Q: What does the study of adsorption in HSE06 (starting from r2SCAN's structures) give for the TaTiZrLiC2S2(0001) surface in R3m, #160?
A: The hydrogen adsorption energy calculated with the HSE06 hybrid functional is 0.81 eV.

Task: estimate the HSE06 with spin-orbit coupling where it matters, at 300 K result for Mg2CaTe3 in Pnnm, #58.
Answer: hole density-of-states effective mass (HSE06) 0.87 mₑ

Q: What does r2SCAN+rVV10 give for SnRh2As in P2_1, #4?
A: The density ρ is 9.84 g/cm³, the signed distance to the hull of all other phases (positive above) is 235 meV per atom, the cohesion energy is 4.91 eV atom⁻¹ and the DOS(E_F) is 0.34 per eV per atom.

Q: What does r2SCAN+rVV10 give for LaSb2Se in P4/nmm?
A: The density ρ is 6.85 g/cm³, the signed distance to the hull of all other phases (positive above) is 156 meV per atom, the cohesion energy is 4.31 eV atom⁻¹ and the DOS(E_F) is 0.55 per eV per atom.